Crystal & Case & Theory & Remark & Result \\
\hline
O-vacancy defect near the interface of an amorphous HfO$_2$ film on amorphous In$_3$GaZn$_2$O$_8$ & 0.4 Å into the amorphous HfO2 from interface 1, at a site bonded to 2 Hf + 1 In + 1 Zn & TASK & one site in one model; a metastable level in HSE06; the same calculation in HSE06 missed its lab check & transition level above valence band of amorphous In3GaZn2O8 (+1/0) 1.04 eV \\
hydrogen interstitial close to the amorphous Al$_2$O$_3$/amorphous In$_3$GaZn$_2$O$_8$ interface & 6.8 Å into the amorphous In3GaZn2O8 from interface 2, bonded to 1 O at charge +1, bonded to 1 In + 1 Zn at charge -1 & HISS & one site in one model; one charge is only metastable; the same calculation in HSE06 missed its lab check & transition level above valence band of amorphous In3GaZn2O8 (+1/-1) 4.11 eV \\